{"formula": "Sr2YNbO6", "sg": "#12", "xc": "HSE06", "average of the 6 shortest interatomic distances from the Y site [Å]": 2.232}
{"formula": "Sc2InYN4", "sg": "#10", "xc": "PBEsol", "average of the 6 shortest interatomic distances from the Y site [Å]": 2.362}
{"formula": "YBr3", "sg": "C2/m", "xc": "r2SCAN+rVV10", "average of the 6 shortest interatomic distances from the Y site [Å]": 2.795}
{"formula": "ScYSe3", "sg": "#11", "xc": "HSE06", "average of the 6 shortest interatomic distances from the Y site [Å]": 2.881}
{"formula": "Sc2YGaN4", "sg": "#12", "xc": "r2SCAN", "average of the 6 shortest interatomic distances from the Y site [Å]": 2.345}
{"formula": "Sc2In2YN5", "sg": "#12", "xc": "r2SCAN", "average of the 6 shortest interatomic distances from the Y site [Å]": 2.369}
{"formula": "YInF4", "sg": "C2/c", "xc": "r2SCAN", "average of the 6 shortest interatomic distances from the Y site [Å]": 2.182}
{"formula": "Ba2YTaO6", "sg": "#12", "xc": "HSE06", "average of the 6 shortest interatomic distances from the Y site [Å]": 2.240}